First-principles data

Sc<sub>3</sub>O [P-3m1, no. 164] / r²SCAN (remark: the magnetic order is undecided) / net magnetization: 0.4 μB per atom
P2O5 [P321] / r²SCAN / net magnetization: 0.0 μB per atom
GaAlTe2 [R3m] / r²SCAN / net magnetization: 0.0 μB per atom
CuZnF5 [P21/c] / r2SCAN+U / net magnetization: 0.0 μB per atom
LiAlHf<sub>2</sub>N<sub>4</sub> [Pc, no. 7] / r²SCAN / net magnetization: 0.0 μB per atom
Sr<sub>2</sub>ThSi<sub>4</sub>O<sub>12</sub> [P4/nbm, no. 125] / r²SCAN / net magnetization: 0.0 μB per atom
AuReN<sub>2</sub> [P-6m2, no. 187] / r²SCAN / net magnetization: 0.0 μB per atom
AgHg<sub>2</sub>BSe<sub>4</sub> [I-4, no. 82] / HSE06+D3 / net magnetization: 0.0 μB per atom
Mg<sub>9</sub>Zn<sub>8</sub>Mn<sub>8</sub>O<sub>25</sub> [I4/mmm, no. 139] / r²SCAN / net magnetization: 0.0 μB per atom
NaSr<sub>4</sub>B<sub>3</sub>N<sub>6</sub> [Im-3m, no. 229] / r2SCAN+rVV10 / net magnetization: 0.0 μB per atom
Ca<sub>6</sub>La<sub>6</sub>Ga<sub>18</sub>GeO<sub>6</sub>S<sub>35</sub> [P1, no. 1] / HSE / net magnetization: 0.0 μB per atom
Cu<sub>2</sub>VO<sub>4</sub> [I4<sub>1</sub>/amd, no. 141] / r2SCAN+U / net magnetization: 0.1 μB per atom
Ta<sub>2</sub>NbW<sub>5</sub>Os [C2/m, no. 12] / r²SCAN / net magnetization: 0.0 μB per atom
aluminium oxide [P2<sub>1</sub>/c, no. 14] / r²SCAN / net magnetization: 0.0 μB per atom
Cu<sub>7</sub>S [P4/nmm, no. 129] / r2SCAN+rVV10 / net magnetization: 0.0 μB per atom
Ca4Ti3O10 [Pmc21] / HSE / net magnetization: 0.0 μB per atom
Mg3P2 [P42/nmc] / r²SCAN / net magnetization: 0.0 μB per atom
Be<sub>4</sub>ThN<sub>4</sub> [P4<sub>2</sub>/mmc, no. 131] / r²SCAN / net magnetization: 0.0 μB per atom
aluminium monotelluride [C2/m, no. 12] / HSE06+D3 / net magnetization: 0.0 μB per atom
Ba<sub>2</sub>BiNbO<sub>6</sub> [Cmc2<sub>1</sub>, no. 36] / r²SCAN / net magnetization: 0.0 μB per atom
Co2GaGe2 [P-3m1] / r²SCAN / net magnetization: 0.0 μB per atom
WMoGaB2 [Pmmn] / r²SCAN / net magnetization: 0.0 μB per atom
AlTeF<sub>7</sub> [C2/m, no. 12] / r2SCAN+rVV10 / net magnetization: 0.0 μB per atom
Ag<sub>3</sub>AuSiO<sub>4</sub> [P-1, no. 2] / r²SCAN / net magnetization: 0.0 μB per atom